Calculated properties

Compound & Space group & System & Theory & DOS within ~0.2 eV of E$_F$ [states/eV per atom] \\
\hline
Cd$_2$Au$_5$Ag & I4/mmm, #139 & in the unit cell of AgAu$_5$In$_2$ & SOGGA & 0.305 \\